Simulation summary

crystal & space group & functional & result \\
\hline
triclinic BaAl$_{2}$SiS$_{6}$ & P1, triclinic & DFT-HSE06 & calculated direct band gap 3.87 eV \\
monoclinic LiEu$_{2}$Ge$_{3}$ & C2/m, monoclinic & DFT-r2SCAN & largest site-resolved magnetic moment 6.81 μ_B; magnetisation μ$_{0M}$ 0.00 T; absolute value of the spin polarization at E$_{F}$ 0.0 %; ferromagnetic stabilization energy relative to the lowest competing magnetic order -9 meV per magnetic atom \\